formula & symmetry & case & theory & remark & result \\
\hline
reaction O2* → 2 O* on Al-terminated RuAl(100) precovered with 16.7 O per nm² & - & 1.07 nm² cell & harmonic transition-state theory on optB88-vdW//rev-vdW-DF2 & the same calculation in rev-vdW-DF2 missed its lab check on clean surfaces' barriers; the surface itself rearranges; the layer rearranges into a lower form than its reference; the layer has a lower arrangement that the search missed; the barrier may be too high, as the path starts above the reactants' lowest state; counts from the reactant's rearranged layer; the top may be too high, as its layer is in a higher form than the reactant's; no saddle was found on the path & log10 of the reverse rate constant in s⁻¹ at 300 °C, per site at unit coverages -59.6 \\
hexagonal layered ZnO with the atomic layers fixed flat & - & clamped to the wurtzite phase's (0001) plane at 0% biaxial strain & r2SCAN+rVV10 & - & effective coordination number of Zn 3.1; mean bond length around Zn 1.872 angstrom; effective coordination number of O 3.1; mean bond length around O 1.872 angstrom \\
amorphous Ga-Zn oxide (Ga:Zn = 5:1) & - & O atom (bonded to 2 Ga and 1 Zn; 2.78 Å from the defect) at interstitial H (charge -1; as H on metal; nearest metals Ga at 1.5 Å, Ga at 2.0 Å, Ga at 3.2 Å, Zn at 3.3 Å and Ga at 3.6 Å) & DFT-r2SCAN & not checked against measurements; a learned potential made the glass; usually not the lowest form at this charge; includes a lasting rearrangement of the glass; without the cell's charged background, about 0.2 eV higher per unit of positive charge; with the core hole its sign may differ & O 1s binding energy shift without final-state effects, relative to the O average in the defect-free film 0.33 eV; O 1s binding energy shift without final-state effects, relative to the same atom in the absence of the defect 0.16 eV \\
bulk MgF2 crystal & P42/mnm & etch reaction MgF2(s) + 2 CO(g) → MgF2(CO)2(g) & RPBE//r2SCAN+rVV10 & only r2SCAN+rVV10 has a lab check's verdict & overall reaction energy, normalized per atom removed 2.44 eV \\
Sc-substituted AlN in the layered hexagonal phase, kept flat, with Sc at 25% cation-site occupancy & - & clamped to the wurtzite phase's (0001) plane at +3% biaxial strain, one quasi-random Al36Sc12N48 cell & DFT-r2SCAN & the same calculation in HSE06 missed its lab check & calculated electronic band gap (counting any defect levels) 2.10 eV \\
amorphous In-Ga-Zn oxide (In:Ga:Zn = 1:1:2) & - & In atom (neighbours O at 2.10, 2.11, 2.13, 2.16 and 2.18 Å; nearest metal Zn at 3.04 Å; 4.44 Å from the defect) at an O vacancy (charge +1; the missing O was bonded to 2 In and 2 Zn; nearest metals Zn at 1.8 Å, In at 2.2 Å, In at 2.5 Å, Zn at 2.6 Å and Ga at 3.3 Å) & DFT-r2SCAN & a learned potential made the glass; this form is never the stable one in HSE06 & s-orbital spin population in the atom's PAW sphere 0.002 electrons; spin-up minus spin-down p occupancy of the atom's PAW sphere 0.000 electrons; d-orbital spin population in the atom's PAW sphere 0.000 electrons \\
SiHCH3(ads) → SiCH3(ads) + H(ads) on Ni-terminated δ-Ni2Si(100) (axes b < a < c) & - & - & r2SCAN+rVV10//rev-vdW-DF2 & the same calculation in rev-vdW-DF2 missed its lab check & E_TS − E_IS, with the adsorbed reactant as initial state 0.33 eV \\
an O vacancy in amorphous In-Ga-Zn oxide (In:Ga:Zn = 1:1:4) & - & mean over O sites bonded to 3 In + 1 Zn & DFT-r2SCAN & a learned potential made the glass; not checked against measurements & ΔE vs the average O site for the +2 charge state -0.29 eV \\
diamond-cubic Ge & Fd-3m & carbon at an interstitial site (C_i), charge +1, 1 unpaired electron, no free-carrier scattering, 1e20 defects/cm³ & HSE06 (partly with r2SCAN force constants) + T-matrix and Boltzmann transport & the same calculation in r2SCAN missed its lab check on dopants that give free carriers; leaves out scattering by the defect's spin or reorientation; rough, as its electronic state depends on the k-points & k_L (T = 200 K) 51.9 W/mK; k_L (T = 400 K) 29.9 W/mK; k_L (T = 600 K) 21.3 W/mK \\
OH adlayer on the Al-terminated θ-CuAl2(001) surface & - & 1.46 nm² cell & RPBE//rev-vdW-DF2 & not checked against measurements & adlayer formation energy per adsorbate at 0.7/nm², with gaseous H2O and H2 as reference states -1.12 eV \\
Cl occupying the oxygen site in amorphous 1:4:1 In-Ga-Zn oxide & - & at an O site originally bonded to Ga at 1.82 Å, Zn at 1.96 Å, In at 2.08 Å & DFT-HSE06 & a learned potential made the glass; not checked against measurements; one site in one model; includes a lasting rearrangement of the glass & transition level (+1/-1) below E_c -0.44 eV \\
conversion of [GeF(OH)3(H2O)] to [GeF2(OH)2(H2O)2] by uptake of one HF molecule in water & - & - & PBE0-D3(BJ)/SMD//B3LYP-D4 with 12 explicit outer waters & not checked against measurements, and ωB97M-V/SMD's mean absolute error on binding constants is 1.8 log units & logarithm of the equilibrium constant (log_10 K) at 25 °C -0.2 \\
gaseous chlorine monofluoride (ClF) & - & F atom (bonded to Cl), isolated molecule & PBEsol ΔSCF on r2SCAN+rVV10 geometries & - & binding energy E_b of the fluorine 1s level with respect to the vacuum level on a scale anchored to one measured peak 694.51 eV; F 1s core-level shift with respect to H-bound F in gaseous HF 0.20 eV \\
Mo & Im-3m & under a constant hydrostatic pressure of 4 GPa, in shear on (112) along [-1-11], other stresses relaxed, stress and strain counted from the hydrostatic state & DFT-r2SCAN & - & ΔV/V_0 at shear strain γ = 19.2% 1.2 %; ΔV/V_0 at shear strain γ = 21% 1.4 % \\
non-crystalline In–Ga–Zn oxide with [In]:[Ga]:[Zn] = 2:2:1 & - & Zn atom (with a share of the trapped electrons; neighbours O at 2.03, 2.10 and 2.18 Å; nearest metal Ga at 2.50 Å; 4.5 Å from the defect) at interstitial H (charge -1; as a hydroxyl; nearest metals Zn at 2.5 Å, In at 2.7 Å, In at 2.8 Å, Ga at 2.9 Å and Zn at 2.9 Å) & LAK ΔSCF on r2SCAN geometries & not checked against measurements; a learned potential made the glass; it may ionize in a larger cell; metals trap two of the electrons, and in HSE06 such forms are almost never as stable as charge +1; includes a lasting rearrangement of the glass; without the cell's charged background, about 0.2 eV higher per unit of positive charge & Zn 2p core-level binding energy shift relative to the Zn average in the defect-free film -0.27 eV \\
the gas-phase reaction AlMe2(CF3) → AlMe2 + CF3 & - & - & a collision-limit estimate on CCSD(T)//PBE0-D3(BJ) & not checked against measurements & upper-bound log10 k(p→∞) at 200 °C, with k in s⁻¹ -20.1; upper-bound log10 k(p→∞) at 300 °C, with k in s⁻¹ -13.5; upper-bound log10 k(p→∞) at 400 °C, with k in s⁻¹ -8.8 \\
e + YH2 → H + YH+ + 2e (dissociative ionization, gas phase) & - & - & PBE0-D3(BJ)//ωB97X-D3(BJ) & not checked against measurements & thermodynamic energy threshold E_thr at 0 K 8.89 eV \\
amorphous InGaZnO4 of low density (5.53 g/cm³) & - & O atom (bonded to 3 In and 1 Zn at 2.15 to 2.19 Å), defect-free, quenched sample 8 & DFT-r2SCAN & such values missed their lab check; a learned potential made the glass & ¹⁷O QCC (C_Q) 4.77 MHz; η (EFG) 0.43 \\
an O vacancy near the interface of Al2O3 on GaN(0001) & - & 1.7 Å into the amorphous Al2O3 from interface 2, the N face, (000-1), of GaN against Al2O3, at a site bonded to 3 Al, Fermi level at the VBM of GaN, against O2 molecules & HISS & one site in one model; not checked against measurements & defect formation energy in charge state +1 4.17 eV \\
InP & F-43m & in compression along [110], other stresses relaxed & DFT-r2SCAN & not checked against measurements; approximate; only a few wavevectors were tested & critical true stress σ_c (elastic instability occurs first) 15.3 GPa; critical engineering compressive strain ε_c for the first lattice instability 12.9 % \\
(101) face of alpha-cristobalite SiO2 carrying 4.9 hydroxyls per square nanometre as single silanols & - & Cl atom (in Cl2HSi; bonded to Si; one of 2 alike) of the adsorbed product of the step O-H* + SiHCl3 → O-SiHCl2* + HCl, coverage 0.61 per nm² & HSE06 ΔSCF on r2SCAN+rVV10 geometries & its lab check passed, but had no case like this; the product may have lower forms & Cl 2p3/2 BE (vs. E_vac of the adsorbate-free surface, one-point calibration to experiment) 206.47 eV \\
ZnO (hexagonal, P63mc) with 2.78% Mo occupancy on the Zn site (1.2×10²¹ cm⁻³) & - & periodic array of neutral dopants, at the undoped r2SCAN lattice, site symmetry 3m, no spin-orbit coupling & DFT-r2SCAN & not checked against measurements & total spin moment per impurity 2.05 μB; Mo magnetic moment 1.65 μB; moment carried by the atoms neighbouring molybdenum 0.16 μB \\
H_i in a-In-Ga-O (In:Ga = 1:1) & - & - & DFT-HSE06 & a learned potential made the glass; not checked against measurements; leaves out levels buried in the valence band; some of its traps are shallow in r2SCAN, and may ionise in a larger cell & standard deviation over sites of the filled Kohn-Sham defect level (charge -1, as a hydroxyl beside two trapped electrons) 0.40 eV \\
amorphous In-Ga oxide (In:Ga = 3:1) & - & In atom (bonded to 5 O at 2.10 to 2.24 Å), defect-free, quenched sample 2 & HSE06 on r2SCAN geometries & such values missed their lab check, which had only other elements; a learned potential made the glass & indium-115 quadrupolar coupling C_Q 285 MHz \\